Simulation summary

Ca3Pt2Au (space group Cmmm), (010) surface, 14.7 Å film
functional: optPBE-vdW
work function: 2.94 eV

Pb2CdTe3 (space group P-3m1), (11-20) surface, 11.1 Å film
functional: optB88-vdW
remark: doubtful: it includes the strain energy of another functional's geometry
surface energy: 0.46 J/m2

MgWRh2 (space group P4/mmm), (110) surface, 6.1 Å film
functional: r²SCAN
mean distance to the nearest neighbour: 2.637 Å
distance between the film's outermost nuclei: 4.635 Å
shortest distance between two atoms: 2.572 Å

Ge5Si4C (space group R3m), (11-20) surface, 7.6 Å film
functional: PBEsol
ionization energy: 4.69 eV

Pd7Au (space group Fm-3m), Co substituting for Pd (next to 2 Au and 10 Pd), 1 in 28
functional: HSE06
remark: doubtful
substitution energy: -2.46 eV

HfSSe (space group C2/m), two-dimensional (2D) nanosheet, 2 layers
functional: vdW-DF-cx
ionization energy: 5.91 eV

InAl3P2Sb2 (space group P3m1)
functional: HSE06
lattice constant a: 4.179 Å
lattice constant c: 13.78 Å
density: 3.993 g/cm³
mean distance to the nearest neighbour: 2.517 Å
shortest distance between two atoms: 2.372 Å

HfZr2TiS8, two-dimensional (2D) nanosheet
functional: HSE12
ionization energy: 7.12 eV

K2AgSb (space group Cmcm), Cd on the Ag site, 1 in 8
functional: HSE06
computed widest gap near the Fermi level: 1.296 eV
computed gap between filled and empty levels: 0.000 eV

TiNi3Si8 (space group C2/m), Al on the Si site (site 2 of 4), 1 in 24
functional: PBEsol
density of states within about 0.4 eV of the Fermi level: 0.368 states/eV per atom

Ba2IrO4 (space group I4/mmm), (001) surface, 19.8 Å film
functional: r²SCAN+rVV10
density of states within about 0.2 eV of the Fermi level: 0.520 states/eV per atom

Sc6WSb2 (space group P31m), neutral Sb antisite on the Sc site (12-fold site), 27-atom cell, from the pure elements
functional: r²SCAN+D3(BJ)-ATM
defect formation energy: 0.69 eV

sodium manganese orthosilicate (Na2MnSiO4) (space group Pc)
functional: HISS
computed widest gap near the Fermi level: 4.528 eV
computed gap between filled and empty levels: 4.528 eV
largest spin moment on one atom: 4.277 μB

TaVMoC2 (space group R3m), (11-20) surface, 6.0 Å film
functional: optB88-vdW
remark: doubtful: it includes the strain energy of another functional's geometry
surface energy: 3.29 J/m2

NbPt12Al3 (space group P4/mmm), neutral vacancy on the Pt sublattice (site 1 of 5), 32-atom cell, from the pure elements
functional: r²SCAN
defect formation energy: 1.80 eV

Fe4Pt3Ni5 (space group Amm2), neutral vacancy on the Pt sublattice (next to 6 Fe and 6 Ni), 24-atom cell, from the pure elements
functional: r²SCAN
defect formation energy: 2.96 eV

LaIrAl3 (space group I4mm), (100) surface, 4.3 Å film
functional: HSE06
remark: doubtful: it includes the strain energy of another functional's geometry
surface energy: 1.35 J/m2

Sc5MnCu4 (space group P4/mmm), (110) surface, 9.0 Å film
functional: PBEsol
density of states within about 0.2 eV of the Fermi level: 0.959 states/eV per atom
spin polarisation near the Fermi level: -10.67 %
largest spin moment on one atom: 2.702 μB

Y5SiSe5 (space group C2/m), (100) surface, 12.1 Å film
functional: HSE06
density of states within about 0.2 eV of the Fermi level: 0.240 states/eV per atom

Co8Al (space group I4/mmm), (101) surface, 9.4 Å film
functional: PBEsol
net moment: 1.36 μB/atom

Fe2Rh6B (space group Fm-3m)
functional: PBEsol
energy of formation: -0.08 eV/atom

CsSnBi (space group P6_3mc)
functional: PET-MAD-S 1.6 (machine-learned potential)
elastic constant C44: 12.69 GPa
Poisson's ratio (Hill average): 0.249
longitudinal speed of sound in a polycrystal: 2.366 km/s
transverse speed of sound in a polycrystal: 1.368 km/s
elastic Debye temperature: 127.9 K

VMo8 (space group I4/mmm), (110) surface, 13.2 Å film
functional: r²SCAN
work function: 4.55 eV

YbAuIn2 (space group Cmcm), (001) surface, 11.3 Å film
functional: r²SCAN
work function: 4.16 eV

Nb8In (space group I4/mmm), (100) surface, 4.9 Å film
functional: PET-OMAD-S (machine-learned potential)
surface energy: 2.64 J/m2

MoNi3 (space group Pmmn), (001) surface, 13.2 Å film
functional: AM05
density of states within about 0.2 eV of the Fermi level: 0.817 states/eV per atom

ZrTi2C3 (space group I4/mmm), (110) surface, 4.4 Å film
functional: r²SCAN
surface energy: 1.70 J/m2

Ag2In3 (space group C2/m), (100) surface, 9.0 Å film
functional: r²SCAN
remark: doubtful
density of states within about 0.2 eV of the Fermi level: 0.368 states/eV per atom

PdAuNiSn2 (space group P3m1), (11-20) surface, 6.6 Å film
functional: r²SCAN
surface energy: 0.86 J/m2

RbCuF3 (space group P4/mbm), neutral F vacancy (6-fold site), 30-atom cell, from the pure elements
functional: SevenNet-0 (machine-learned potential)
defect formation energy: 2.84 eV

Au5AgZn4 (space group P4/mmm), In on the Zn site (8-fold site), 1 in 16
functional: vdW-DF2
density of states within about 0.4 eV of the Fermi level: 0.260 states/eV per atom

ScSe5 (space group Cmcm)
functional: vdW-DF3-opt2
density of states within about 0.4 eV of the Fermi level: 0.398 states/eV per atom